Compound	Symmetry	Case	Theory	Remark	Result	measured
MnRb2S2	Ibam, No. 72	-	PBE	-	maximum site-projected spin moment 4.218 μ_B	-
WZrC2	P-6m2, No. 187	+1% biaxial strain in the (0001) plane	PBEsol	-	min. optical phonon freq. at Γ (imag. as negative) 134.8 cm-1	-
PbMgPAs	R3m, No. 160	-	PBEsol	-	density of electronic states g(E) within roughly 0.2 eV on either side of the Fermi level 0.216 states/eV per atom; Fermi velocity averaged over the Fermi surface 3.159 10⁵ m/s	-
TaNb3N4	C2	C2 order with 44% unlike pairs	SCAN	-	density of electronic states g(E) within roughly 0.4 eV on either side of the Fermi level 0.090 states/eV per atom	-
Al4CuCo	P4/mmm, No. 123	-	MACE-MPA-0 (machine-learned potential)	-	mean atomic volume 15 A^3/atom	-
Co2Cu2Pt	R3m, No. 160	-	PET-OMat-S (machine-learned potential)	-	min. optical phonon freq. at Γ (imag. as negative) 58.67 cm-1	-
CrInO3	R3c, No. 161	-	PBEsol	doubtful	directionally averaged hole effective mass (harmonic mean) 3.457 m₀	-
Pr2O3	P-3m1, No. 164	+3% uniaxial strain along [1-100], other dimensions held	PBEsol	-	density of electronic states g(E) within roughly 0.2 eV on either side of the Fermi level 2.211 states/eV per atom; spin polarization ratio near the Fermi energy 100 %; maximum site-projected spin moment 1.867 μ_B; strain-induced change in total energy 8.056 meV atom⁻¹; tension-positive uniaxial stress 6.262 GPa	-
CdMnHf2O6	Pmc21	-	PBE+U	-	mean atomic volume 12 A^3/atom	-
MoHfN2	Pmmn, No. 59	-	PBE	-	density of electronic states g(E) within roughly 0.2 eV on either side of the Fermi level 0.158 states/eV per atom	-
Si2GeO6	C222, No. 21	+1% uniaxial strain along [100]	PBEsol	-	distance from Si to its farthest first-shell neighbor 1.621 Å; average Poisson strain -0.353 %	-
Ni3PdSi4	Pm, No. 6	on the lattice of PdNi3Ge4	LDA	-	density of electronic states g(E) within roughly 0.2 eV on either side of the Fermi level 0.302 states/eV per atom	-
tetragonal TiPbO3	-	+2% biaxial strain in the (110) plane	PBEsol	-	min. optical phonon freq. at Γ (imag. as negative) 84.77 cm-1; mean electronic dielectric constant ε∞ 6.954; long-wavelength refractive index n∞ averaged over polarisation directions 2.637	unstrained TiPbO3 (P4mm): electronic permittivity = 6.25; unstrained TiPbO3 (tetragonal, P4mm): refractive index = 2.75 (at 589 nm)
MoAs	I41md, No. 109	-1% biaxial strain in the (001) plane	PBE	-	density of electronic states g(E) within roughly 0.2 eV on either side of the Fermi level 0.717 states/eV per atom; Fermi velocity averaged over the Fermi surface 3.282 10⁵ m/s; strain-induced change in total energy 3.093 meV atom⁻¹; mean in-plane stress (negative in compression) -3.026 GPa	-
PbZnS2	P3m1	-	PET-MAD-S 1.6 (machine-learned potential)	-	mean atomic volume 26 A^3/atom	-
MoTe2	-	two-dimensional crystal	PBEsol	-	ionisation energy 4.9 eV	-